First-principles data

formula, method, activation barrier relative to the adsorbed reactant [eV]
surface reaction Ru(CH3)(CO)2_ads → Ru(CH3)(CO)_ads + CO_ads over Ru(0001), RPBE//rev-vdW-DF2, 0.12